When Pt₅SiAs [P4/mmm, no. 123] is calculated with r²SCAN, the number of electrons in occupied 4p states per As atom is 3.2 and the band center ε_4p − EF of occupied As states is -5.47 eV.

When Y₂Pt₇Ga₁₂ [P-6, no. 174] is calculated with r²SCAN, the number of electrons in occupied 4d states per Y atom is 1.9, the band center ε_4d − EF of occupied Y states is -3.03 eV, the number of electrons in occupied 5d states per Pt atom is 8.9, the band center ε_5d − EF of occupied Pt states is -4.19 eV, the number of electrons in occupied 4s states per Ga atom is 1.1 and the band center ε_4s − EF of occupied Ga states is -7.32 eV.